DFT results

According to DFT-r2SCAN, CrFe5Ni6 (space group #12) has a nearest-neighbour Ni–Ni distance of 2.50 angstrom, a minimum Cr–Fe interatomic distance of 2.51 angstrom, a nearest-neighbour Fe–Fe distance of 2.51 angstrom and a minimum Fe–Ni interatomic distance of 2.51 angstrom.